DFT results

DD-RSH-CAM gives a gadolinium substitutional on gallium (GdGa) in CuAu-ordered GaAlAs$_2$ in #115 (chemically ordered alloy) a nearest-neighbour distance d$_{NN}$ of Gd (neighbour: As), charge 0 of 2.75 Å and an off-center distance of the Gd dopant, charge state 0 of 0.06 Å.